Q: What does r²SCAN on r²SCAN+rVV10 geometries give for one Ne atom in amorphous ZnSnO3 (at one cell's lowest site, centred 2.23 Å from the nearest atom of the undisturbed glass, closest contact Ne to O 2.47 Å) (remark: not checked against measurements; a learned potential made the glass; a lower site may be missing)?
A: The solution energy E_sol (gas-phase reference, negative = bound) is 0.69 eV.

Q: What does r²SCAN+rVV10 give for a shorted capacitor of polar (Pca21) Hf0.5Zr0.5O2 (001) between Zr(0001) electrodes (8 cation planes thick, ordered alloy, hcp Zr strained to fit the film, abrupt single-domain model, polarization counted from cubic fluorite, polarized from bottom to top, with one O moved from the film's outermost layer into the electrode at the bottom interface, one per 79 Å², neutral cell) (remark: not checked against measurements; the electrode is strained by up to 6.6%; an electrode reconstructed)?
A: The electron donation from the defect to the bottom electrode (BE) atoms by Bader partitioning is -0.54, the defect-induced Bader electron gain of the top electrode's own atoms is -0.03, the QTAIM charge of the moved O is -1.49 e and the depth of the moved O beyond the electrode's first metal plane is 1.57 Å.

Task: estimate the r²SCAN ΔSCF on r²SCAN+rVV10 geometries result for a Ta atom (in C8H24N4Ta; bonded to 4 N, and to 3 O of the surface) of the adsorbed product of the step O-H* + Ta(NMe2)5 → O-Ta(NMe2)4* + HNMe2 on hydroxylated (001) surface of monoclinic HfO2 with 7.6 bridging OH groups per nm² (adsorbed at an areal density of 0.95/nm²) (remark: its lab check passed, but had no case like this; its calibration, in a metal, may not carry over; the product may have lower forms; less sure for a transition metal in a compound).
Answer: Ta 4f7/2 core ionization energy (relative to the vacuum level of the surface with no adsorbate, calibrated using one experimental peak) 30.44 eV

Task: estimate the r²SCAN result for an In atom (bonded to 5 O; to 6 O without the defect; 3.43 Å from the defect) at an O vacancy with one H 3.2 Å away (charge -1; as H on metal; the missing O was bonded to 4 In; the metals nearest to the vacant site are In at 1.8 Å, In at 1.8 Å, In at 2.4 Å, In at 3.8 Å and In at 3.8 Å) in amorphous indium-gallium oxide (3:1 In:Ga) (remark: such values missed their lab check, which had only other elements; a learned potential made the glass; metals trap two of the electrons, and in HSE06 such forms are almost never as stable as charge +1).
Answer: ¹¹⁵In quadrupolar coupling constant C_Q 305 MHz and EFG asymmetry parameter η 0.83

Q: What does binary-encounter-Bethe (BEB) theory on G0W0 levels//ωB97X-D3(BJ) give for gaseous tBuCHO (name: 2,2-dimethylpropanal) (remark: not checked against measurements)?
A: The total EI cross section (10 eV) is 0.00257 Å², the total EI cross section (12 eV) is 0.189 Å², the total EI cross section (15 eV) is 1.25 Å², the total EI cross section (20 eV) is 4.43 Å², the total EI cross section (30 eV) is 9.44 Å² and the total EI cross section (50 eV) is 13.8 Å².

Q: What does HSE06 on r²SCAN geometries give for the metal atom (of those within 4 Å) whose 1s level changes most at interstitial H (charge +1) in non-crystalline In–Ga–Zn oxide with [In]:[Ga]:[Zn] = 3:2:1 (remark: such values missed their lab check; a learned potential made the glass; some sites include a lasting rearrangement of the glass)?
A: The ⁶⁷Zn QCC magnitude (C_Q), avg. of 4 sites where the metal is Zn is 34.1 MHz, the smallest absolute ⁶⁷Zn quadrupole coupling constant C_Q among 4 sites occupied by Zn is 11.9 MHz, the maximum magnitude of the ⁶⁷Zn quadrupolar coupling constant C_Q over 4 sites where that atom is Zn is 53.7 MHz, the SD (1σ) of abs(C_Q) for ⁶⁷Zn over 4 Zn sites is 19.8 MHz, the site-averaged magnitude of the ⁷¹Ga NMR quadrupolar coupling C_Q (16 such Ga sites) is 20.0 MHz and the minimum magnitude of C_Q(⁷¹Ga) over 16 such Ga sites is 12.7 MHz.

Task: estimate the PBEsol ΔSCF on HSE06 geometries result for a Si atom (bonded to 4 O at 1.58 to 1.65 Å; 3.3 Å from the defect's centre; 0.7 Å into the amorphous SiO2 from the interface) at interstitial H (charge -1; 0.5 Å into the amorphous SiO2 from the interface) in a stack of a-Hf0.5Zr0.5O2/a-SiO2 stack (remark: atoms' shifts narrowly missed their lab check; one small model of the interface; includes a wider rearrangement of the stack; the frozen core made Si's shifts 12% too large in test molecules).
Answer: Si 2p binding energy shift with respect to the same atom without the defect 0.36 eV, Si 2p binding-energy shift excluding final-state screening, vs. the same atom with no defect 0.35 eV and final-state contribution to the Si 2p core-level shift relative to the same atom without the defect 0.01 eV

Q: What does RPBE//rev-vdW-DF2 give for Rh(C2H4)2Cp adsorbed on Rh(211) precovered with 11.2 H per nm² (1.78 nm² of surface per periodic cell) (remark: the same calculation in rev-vdW-DF2 missed its lab check on clean surfaces)?
A: The formation energy (against Rh(C2H4)2Cp(g)) is 0.72 eV and the change in adsorption energy relative to the clean surface (positive = weaker binding) is 0.99 eV.

Task: estimate the r²SCAN on r²SCAN+rVV10 geometries result for one H2O molecule in amorphous As2Se3 (at one cell's bottleneck, centred 2.18 Å from the nearest atom of the undisturbed glass, closest contact H to Se 2.28 Å) (remark: not checked against measurements; a learned potential made the glass).
Answer: activation energy of permeability (peak of the lowest-barrier path across the glass, gas-phase reference) 0.14 eV and activation energy for diffusion, from the most stable site to the top of the easiest path through the glass 0.57 eV

Q: What does PBEsol + non-self-consistent spin-orbit coupling on rescaled r²SCAN geometries give for an unsupported (001) film with a thickness of 3.14 nm, made of iridium monosilicide (IrSi) (space group Pnma) (40-atomic-layer slab, both surfaces Si-terminated, unrelaxed spacing of 0.89 Å to the subsurface Ir layer, T = 300 K, transport along [100]) (remark: not checked against measurements)?
A: The ballistic electrical conductance per unit transverse length is 6.22 G₀/nm, the ballistic electrical conductance divided by cross-section area is 0.154 ×10¹⁵ S/m², the ballistic conductance per unit area relative to bulk is 0.798 and the relative conductivity σ/σ_bulk (constant-τ approximation, same τ for both) is 0.503.

Q: What does optB88-vdW on rev-vdW-DF2 geometries give for an ordered monolayer of the sulfonic acid C6H6O3S (R-SO3H → RSO3* + ½ H2, R = phenyl) on pristine RuAl(110) (2-molecule cell, 3.99 molecules/nm²) (remark: not checked against measurements; r2SCAN+rVV10's magnetism here may be an artefact)?
A: The energy of reaction per attached molecule starting from the unfunctionalised substrate and the gas (negative if downhill) is -2.22 eV.

Task: estimate the PBE0-D3(BJ) on r²SCAN+rVV10 geometries result for the reaction La-O + H2 → La-H + H-O of one molecule with one La-O bond in non-crystalline La2Si2O7 (single representative site, r(La–O) = 2.43 Å, 8 O on the attacked La, 1 Si + 2 La on the leaving O, angles to the bond 108°/157°) (remark: a learned potential made the glass; the attacked bond doesn't fully break).
Answer: calculated Γ-point band gap of the cell at the transition state 5.77 eV and calculated cell bandgap at the Γ point after the reaction 5.42 eV

Q: What does HSE06-D3(BJ)//r²SCAN+rVV10 give for the reaction Cl* + H* → HCl(g) (recombinative desorption) at a threefold atom at the trench's edge and the dimer atom that it bears (In-Cl and As-H) on otherwise clean InAs(001)-β2(2×4) surface (cell cross-section 2.96 nm² parallel to the surface) (remark: not checked against measurements)?
A: The E_rxn to fully separated products is 1.34 eV, the reaction energy, final state = products on the surface before desorption is 0.99 eV and the desorption energy of the gaseous product is 0.35 eV.

Task: estimate the r²SCAN+rVV10 result for the etch step (*N)SiF3 + FNO(g) → *N(NO) + SiF4(g) (FNO breaking the last Si-N back bond; once the site has reacted with 2 HF) on β-Si3N4(0001) with NH2 and NH coverages of 6.0 and 6.0 nm⁻² (computational cell spanning 1.50 nm² in the surface plane).
Answer: E_HOMO (slab, before reaction, vs. vacuum) -4.72 eV, LUMO level of the slab before the etch step (E_vac = 0) -0.74 eV, slab HOMO energy vs. vacuum after reaction, with any gas-phase product removed -4.72 eV and lowest unoccupied orbital energy ε_LUMO of the slab relative to E_vac (post-step, any volatile product removed) -2.03 eV

Q: What does ωB97M-V//ωB97X-D3(BJ) give for the gas-phase dissociative ionization e⁻ + La(OH)(OiPr)2 → La(OiPr)2⁺ + OH + 2 e⁻ (remark: not checked against measurements)?
A: The Eth (thermochemical, 0 K) is 9.83 eV.

Q: What does HSE06 on r²SCAN geometries give for an O atom (bonded to 4 Zn; to 5 Zn without the defect; 3.51 Å from the defect) at interstitial H (charge +1; as a hydroxyl; nearest metals Zn at 2.4 Å, Zn at 2.6 Å, Zn at 2.6 Å, Zn at 2.8 Å and Zn at 2.9 Å) in amorphous In-Zn oxide (In:Zn = 1:5) (remark: such values missed their lab check; a learned potential made the glass; includes a lasting rearrangement of the glass)?
A: The oxygen-17 quadrupolar coupling C_Q is -1.96 MHz.